Crystal	Space group	System	Theory	Remark	Huang–Rhys factor S for relaxation in charge state +1 from the geometry of charge state 0	1D effective phonon energy ħΩ, charge +1, +1/0 CCD [meV]	Huang–Rhys factor S for relaxation in charge state 0 from the geometry of charge state +1	1D effective phonon energy ħΩ, charge 0, +1/0 CCD [meV]	0 K emission peak width (FWHM) for capture of a CBM electron by the +1 charge state [eV]
α-quartz SiO2	P3221	C on Si's site next to a vacancy of O, net spin 1 μB at charge +1 and 0 μB at charge 0, in a metastable form at charge +1	HSE06	one charge is never the lowest (negative U); one vibration describes it poorly; such values missed their lab check	140	21	82	35	0.50